Task: estimate the r2SCAN linear response result for YMn₂B₆ in Immm (transition: Néel).
Answer: molecular-field Néel point from a linear-response calculation 1172 K, Weiss constant θ from linear-response Jij 426 K, magnon band width W_mag (linear-response method) 525 meV and spin-wave speed c from linear-response exchange parameters 69.6 km/s